Calculations on the etch step (*O)2Si(OH)2 + HCl(g) + H2O(g) → (*O)2SiCl(OH) + H2O(g) + H2O(g) (HCl replacing OH, with H2O as the proton's relay) on α-quartz SiO2(0001) with 9.7 geminal silanols per nm² (1.44 nm² cell) with HSE06-D3(BJ)//r2SCAN+rVV10 (remark: not checked against measurements; a proton is already shared or passed in the adsorbed state) yield a joint adsorption energy of both molecules prior to reaction, with negative values for bound states of -0.94 eV.
With r2SCAN+rVV10, we obtain for a free-standing (111) slab of polar orthorhombic (Pca21) HfO2 with 5 cation layers (polar axis c, with 4 × (O added as a peroxide) on each face per 45 Å² cell) (remark: not checked against measurements; the relaxation didn't fully converge; without spin, though a triplet is lower in r2SCAN+rVV10; includes the effect of the field from its faces' net charge) a surface excess stress per side of the slab, parallel to the 7.11 Å cell axis (negative if compressive) of 0.92 N/m, a surface excess stress per side of the slab, at right angles to the 7.11 Å cell axis (negative if compressive) of -0.36 N/m and an excess shear stress per face along the 7.11 Å cell edge (absolute value) of 0.03 N/m.